{"formula": "reaction SiH2(OH)-SiF3 + HF2⁻ (Si-Si cleavage, aqueous, Si cluster model)", "case": "associative pathway, 3 additional explicit waters, etchant concentration 1 mol/L", "xc": "PBE0-D3(BJ)/SMD//B3LYP-D4", "remark": "this method missed its lab check", "overall free-energy barrier ΔG‡ (25 °C, largest climb from the reactants or any earlier minimum) [kJ/mol]": 33.5, "log₁₀(k_TST/s⁻¹) per bond (25 °C, [etchant] = 1 M)": 6.9}
{"formula": "gas-phase ligand exchange NiCp2 + AlH3 → NiHCp + AlH2Cp", "xc": "ωB97X-D3(BJ)", "transition-state entropy at 298 K and 1 bar (relative to the separated reactants, triplet path, step 1 of 2) [J/(mol K)]": -134.7, "zero-point contribution to the transition-state enthalpy (relative to the separated reactants, triplet path, step 1 of 2) [kJ/mol]": 7.5}
{"formula": "amorphous InGaZnO4 generated with a cooling rate of 3 K/ps", "case": "O atom (bonded to 2 In, 1 Ga and 1 Zn; 2.36 Å from the defect) at an O vacancy holding one H (charge -1; as H on metal; the missing O was bonded to 2 In and 1 Ga; nearest metals Ga at 1.7 Å, In at 1.8 Å, In at 2.2 Å, Ga at 3.3 Å and Zn at 3.5 Å)", "xc": "r²SCAN", "remark": "such values missed their lab check; a learned potential made the glass; it may ionize in a larger cell; metals trap two of the electrons, and in HSE06 such forms are almost never as stable as charge +1", "NQCC C_Q for ¹⁷O [MHz]": 2.11, "EFG asymmetry parameter η": 0.31}
{"formula": "Fe adatom on free-standing graphene with a divacancy", "xc": "r2SCAN+rVV10", "remark": "this method missed its lab check; may not be converged", "saddle-point energy for permeation relative to the free atom [eV]": -6.03, "relative energy of the pass-through transition state (zero: Fe atom in its bulk) [eV]": -1.15, "transition-state energy for passing through the sheet, relative to an adatom on the pristine sheet [eV]": -5.37}
{"formula": "Si0.5Ge0.5(100)-(2×1) with one F per dimer atom", "case": "etch step (*Ge)(*Si)SiF2 + F2(g) → (*Si)SiF3 + *GeF (F2 breaking the Si-Ge back bond; once the site has reacted with 1 F2), Si site, starting bond distances to F/F/Si/Ge = 1.59/1.59/2.34/2.38 Å, 1.22 nm² cell", "xc": "rev-vdW-DF2//r2SCAN+rVV10", "remark": "not checked against measurements; one random arrangement of the alloy", "binding energy of the reactant on the surface before reaction (negative if bound) [eV]": -0.09, "ΔE_rxn (separated reactants → product) [eV]": -6.62, "energy of reaction at the most stable site found, referenced to the separated reactants [eV]": -6.75}
{"formula": "Al-Sc compound Al3Sc", "sg": "Pm-3m", "case": "substrate-free layer, 1.02 nm thick, parallel to the (100) plane, ordered array of 6 hydrogen adatoms per nm² on the upper face of 5 atomic layers ending in aluminum on both sides", "xc": "PBEsol on rescaled r2SCAN geometries", "Fermi-level DOS normalized per conductor atom [states/(eV atom)]": 0.481}
{"formula": "amorphous SiO2 with 4.1 OH per nm²", "case": "reaction O-H* + SiPh(OMe)3 → O-SiPh(OMe)2* + MeOH (SiPh(OMe)3 = trimethoxy(phenyl)silane), 1.45 nm² cell", "xc": "r2SCAN+rVV10", "remark": "this method missed its lab check on barriers; one patch of a glass that a learned potential made; the slab has a lower form", "activation barrier from the adsorbed state [eV]": 1.35, "saddle-point energy relative to the isolated reactants [eV]": -0.11}
{"formula": "a-Si3N4 with an areal density of 4.3 per nm² for NH2 and 4.3 per nm² for NH", "case": "reaction N-H* + MoOF4 → N-MoOF3* + HF at a full inhibitor layer of acetic acid (bound by AcOH + NH2* → C2H3O2* + NH3; 4.3 per nm²), less one molecule per cell,, in-plane cell area 1.16 nm²", "xc": "r2SCAN+rVV10", "remark": "not checked against measurements; its edge-sharing tetrahedra may be unusually reactive; one patch of a glass that a learned potential made; the slab has a lower form", "saddle-point energy relative to the isolated reactants [eV]": -0.15, "activation barrier from the adsorbed state [eV]": 1.11, "shift of the transition-state energy by the inhibitor, inhibited less uninhibited surface, each at its best site [eV]": 0.51, "reaction energy before product desorption, relative to the separated reactants [eV]": -0.82, "ΔE_rxn (separated reactants → separated products) [eV]": -0.18}
{"formula": "missing O atom with N added, near the boundary of amorphous Al2O3 on amorphous InGaZn4O7", "case": "within non-crystalline Al2O3, 0.1 Å from interface no. 1", "xc": "TASK", "remark": "one site in one model; the glass itself may hold the carrier; includes a wider rearrangement of the stack; the same calculation in HSE06 missed its lab check", "ε(+2/+1) − E_VBM, a-InGaZn4O7 [eV]": 0.61, "ε(+2/-1) − E_VBM, a-InGaZn4O7 [eV]": 0.63}
{"formula": "antipolar Pbca HfO2 doped with 6.25 cat.% Ce that successively fills adjacent cation planes perpendicular to the b axis of the polar phase", "case": "supercell of Hf30Ce2O64, σij = 0 for all components", "xc": "GGA-PBEsol", "remark": "not checked against measurements", "energy referenced to the polar Pca21 structure [meV per formula unit]": -13.4}
{"formula": "Si", "sg": "Fd-3m", "case": "(111) surface, 28.3 Å slab, relaxed in the 1×1 cell, cut between atomic planes 2.36 Å apart, for the Si atom 0.69 Å below the outermost atom", "xc": "r²SCAN", "outward relaxation relative to the bulk-terminated position [Å]": 0.01, "in-plane shift Δr∥ from the bulk lattice site [Å]": 0.00, "net Bader charge [e]": 0.11, "minimum Si-Si distance [Å]": 2.326, "on-site magnetic moment m [Bohr magnetons]": 0.00}
{"formula": "the gas-phase reaction WCl5(NCO) → WCl5 + NCO", "xc": "a collision-limit estimate on r2SCAN-D4//PBE0-D3(BJ)", "remark": "not checked against measurements; spin-orbit coupling is treated only roughly", "upper bound on log10(k∞/s⁻¹) at 200 °C": -11.1, "upper bound on log10(k∞/s⁻¹) at 300 °C": -5.9, "upper bound on log10(k∞/s⁻¹) at 400 °C": -2.2}
{"formula": "layered hexagonal (held flat) Zn0.67Mg0.33O with Be on 8.33% of the cation sites", "case": "stress-free, one quasi-random Zn28Mg16Be4O48 cell", "xc": "HSE06 on r2SCAN+rVV10 geometries", "remark": "this method missed its lab check", "calculated E_gap (counting any defect levels) [eV]": 3.42}
{"formula": "perovskite SrTiO3 with 1 Mg for Ti and 1 O vacancy in 4 formula units", "case": "lowest arrangement found, stress-free, space group Pm", "xc": "r2SCAN+rVV10", "remark": "not checked against measurements", "O contribution to the valence band maximum": 0.98, "Ti contribution to the conduction band minimum": 0.95}
{"formula": "non-crystalline In–Ga–Zn oxide with [In]:[Ga]:[Zn] = 3:2:1", "case": "In atom (neighbours O at 2.07, 2.10, 2.11, 2.13 and 2.34 Å; nearest metal Zn at 2.94 Å; 2.56 Å from the defect) at interstitial H (charge +1; as a hydroxyl; nearest metals In at 2.6 Å, Ga at 2.6 Å, In at 2.8 Å, In at 3.1 Å and In at 3.1 Å)", "xc": "HSE06 on r2SCAN geometries", "remark": "such values missed their lab check, which had only other elements; a learned potential made the glass; includes a lasting rearrangement of the glass", "C_Q(¹¹⁵In) [MHz]": 112, "EFG asymmetry parameter η": 0.63}
{"formula": "gaseous Ta(O)Me2⁻", "case": "singlet, anion of: dimethyloxotantalum", "xc": "ωB97X-D3(BJ)", "q_Hirshfeld(Ta) [e]": 0.18, "q_Hirshfeld(O) [e]": -0.50, "Hirshfeld charge on each CH3 ligand [e]": -0.34}